Calculated properties

We ran PBEsol on polar orthorhombic (Pca21) ZrO2 with Si on 3.12% of the cation sites and Sn on 3.12% of the cation sites (stress-free, one quasi-random Zr30SiSnO64 cell, single domain, axis 1 the long one and 3 along the polarization as counted from fluorite) (remark: not checked against measurements) and found that its piezoelectric constant d33 is -3.1 pm/V, its piezoelectric constant d31 is -5.9 pm/V, its piezoelectric constant d32 is -3.3 pm/V, its piezoelectric constant d15 is -6.6 pm/V, its piezoelectric constant d24 is 16.9 pm/V and its piezoelectric constant d33,f of a clamped film (along c) is -5.47 pm/V.
When polar orthorhombic Hf0.5Zr0.5O2 (space group Pca2_1) with 3.12% of the cations replaced by Ga and 1.56% of the anions replaced by F (zero stress, single Zr16Hf15GaO63F SQS, single domain, axis 1 ∥ long axis, axis 3 ∥ P (fluorite reference)) is calculated with r2SCAN+rVV10 (remark: not checked against measurements), the piezoelectric constant d33 is -2.3 pm/V, the piezoelectric constant d31 is -3.4 pm/V, the piezoelectric constant d32 is -2.3 pm/V, the piezoelectric constant d15 is -3.8 pm/V, the piezoelectric constant d24 is 7.9 pm/V and the piezoelectric constant d33,f of a clamped film (along c) is -4.01 pm/V.
When polar orthorhombic HfO2 (space group Pca2_1) with 9.38% of the cations replaced by Sc and 9.38% by V (zero stress, single Hf26Sc3V3O64 SQS, single domain, axis 1 ∥ long axis, axis 3 ∥ P (fluorite reference)) is calculated with r2SCAN (remark: not checked against measurements; uncertain, as one strain is very soft; functionals disagree widely), the piezoelectric constant d33 is -1.2 pm/V.
We ran r2SCAN on polar orthorhombic (Pca21) Hf0.25Zr0.75O2 with Ga on 12.5% of the cation sites and compensating vacancies on 3.12% of the O sites (stress-free, one quasi-random Zr21Hf7Ga4O62 cell, single domain, axis 1 the long one and 3 along the polarization as counted from fluorite) (remark: not checked against measurements; the polar phase is strongly distorted; uncertain, as one strain is very soft) and found that its piezoelectric constant d33 is -1.9 pm/V, its piezoelectric constant d31 is -1.5 pm/V, its piezoelectric constant d32 is -4.1 pm/V, its piezoelectric constant d15 is -2.6 pm/V and its piezoelectric constant d24 is 13.2 pm/V.
When polar orthorhombic (Pca21) Hf0.75Zr0.25O2 with Ga on 12.5% of the cation sites and compensating vacancies on 3.12% of the O sites (stress-free, one quasi-random Hf21Zr7Ga4O62 cell, single domain, axis 1 the long one and 3 along the polarization as counted from fluorite) is calculated with HSE06 (remark: not checked against measurements; the polar phase is strongly distorted), the piezoelectric constant d33 is -2.1 pm/V, the piezoelectric constant d31 is -4.9 pm/V, the piezoelectric constant d32 is -1.7 pm/V, the piezoelectric constant d15 is -4.2 pm/V, the piezoelectric constant d24 is 6.2 pm/V and the piezoelectric constant d33,f of a clamped film (along c) is -3.63 pm/V.
When polar orthorhombic HfO2 (space group Pca2_1) with 6.25% of the cations replaced by Sr and 12.5% by Ta (zero stress, single Hf26Ta4Sr2O64 SQS, single domain, axis 1 ∥ long axis, axis 3 ∥ P (fluorite reference)) is calculated with PBEsol (remark: not checked against measurements), the piezoelectric constant d33 is -0.8 pm/V, the piezoelectric constant d31 is -4.7 pm/V, the piezoelectric constant d32 is -2.3 pm/V, the piezoelectric constant d15 is -2.2 pm/V, the piezoelectric constant d24 is 10.5 pm/V and the piezoelectric constant d33,f of a clamped film (along c) is -2.88 pm/V.
When Mg and Sn co-doped wurtzite GaN (12.5% and 12.5% of cation sites, respectively) (unstressed single-domain crystal, disorder represented by a single Ga36Mg6Sn6N48 quasirandom cell) is calculated with LDA (remark: the same calculation in r2SCAN+rVV10 missed its lab check), the piezoelectric constant d33 is 4.6 pm/V, the piezoelectric constant d31 is -2.2 pm/V, the piezoelectric constant d15 is -4.3 pm/V and the piezoelectric constant d33,f of a clamped film (along c) is 3.28 pm/V.
When Na and B co-doped wurtzite ZnO (16.7% and 16.7% of cation sites, respectively) (unstressed single-domain crystal, disorder represented by a single Zn32Na8B8O48 quasirandom cell) is calculated with HSE06 (remark: the same calculation in r2SCAN+rVV10 missed its lab check), the piezoelectric constant d33 is 12.6 pm/V, the piezoelectric constant d31 is -4.2 pm/V, the piezoelectric constant d15 is -8.3 pm/V and the piezoelectric constant d33,f of a clamped film (along c) is 9.21 pm/V.